## parallel GaSe homobilayer undergoing a sliding-induced stacking transition from AbbA BccB to AbbA CaaC, at -2% biaxial strain, sites lettered from the bottom, anions in capitals
r²SCAN+rVV10 results
remark: not checked against measurements
unit-cell parameter frozen at the single-layer value for the imposed strain: 3.676 angstrom
change in the potential step ΔV = V(vacuum above) − V(vacuum below): 34.7 mV
2D ferroelectric polarization (half the magnitude of the out-of-plane dipole change per area on switching): 0.154 pC/m
interlayer cohesive energy: 15.10 meV Å⁻²
barrier height along the sliding path: 12.21 meV per unit cell
energy barrier per unit area for interlayer sliding: 1.043 meV Å⁻²

## α-quartz silicon dioxide, S substitutional on O adjacent to H at an interstitial site, net spin 1 μB at charge 0 and 0 μB at charge -1, in a metastable form at charge 0
HSE06 results
remark: one charge is never the lowest (negative U); such barriers missed their lab check, and real ones can be far lower
Marcus barrier for conduction-band electron capture by the 0 charge state: 1.06 eV
Marcus barrier for valence-band hole capture by the -1 charge state: 1.33 eV

## ZrO2:Lu (6.25 cat%) in the monoclinic P21/c phase with compensating V_O on 1.56% of sites, clamped to the polar phase's (111) plane at +2% biaxial strain, in its own lowest orientation, one quasi-random Zr30Lu2O63 cell
r2SCAN results
remark: not checked against measurements
energy difference from the polar Pca2_1 film, E − E_film(Pca2_1): -10.5 meV per formula unit

## 4H-carborundum, B substitutional on C adjacent to an O substitutional on C, 4H polytype, charge 0, Cs symmetry
HSE06 at r²SCAN's lattice results
interatomic distance d_O–Si from the defect O, averaged over 2 adjacent Si atoms: 1.811 angstrom
interatomic distance d_B–Si from the defect B, averaged over 4 adjacent Si atoms: 1.919 angstrom